Calculated properties

## diamond cubic Si (Fd-3m), vacancy of Si next to interstitial H, charge 0, spin 1/2, about Cs symmetry, nucleus: Si with 4 Si at 2.36 Å, 5.9 Å from the atom with the most spin, mean of 2 alike
HSE06 results
remark: the isotropic part lacks core polarization
principal ²⁹Si hyperfine value (smallest in size): -9.81 MHz
principal ²⁹Si hyperfine value (middle in size): -10.2 MHz
principal ²⁹Si hyperfine value (largest in size): -16.0 MHz